Computed values

| compound | space group | system | method | energy of formation [eV] |
|---|---|---|---|---|
| Hf2ZrCN2 | P-3m1, trigonal | neutral N monovacancy (V(N)), vs. pure elements, 24 atoms/cell | SevenNet-0 (machine-learned potential) | 3.29 |